Calculated properties

According to r²SCAN, interstitial H (charge -1; with two electrons trapped on metals) in amorphous In-Ga mixed oxide with a molar In-to-Ga ratio of 1:1 (remark: not checked against measurements; a learned potential made the glass; with the core hole its sign may differ; some sites may ionize in a larger cell; some sites aren't minima in HSE06; most sites include a lasting rearrangement of the glass; most sites are probably less stable than at charge +1) has a spread (1σ) of the initial-state O 1s BE shift among 32 sites, each the average over O within 4 Å of the defect not in hydroxyls, relative to the same atoms in the defect-free structure of 0.11 eV.
According to r²SCAN, interstitial H (charge +1) in amorphous In-Zn oxide (In:Zn = 1:2) (remark: not checked against measurements; a learned potential made the glass; with the core hole its sign may differ; some sites aren't minima in HSE06; some sites include a lasting rearrangement of the glass) has a spread (1σ) of the initial-state O 1s BE shift among 27 sites, each the average over O within 4 Å of the defect not in hydroxyls, relative to the same atoms in the defect-free structure of 0.08 eV.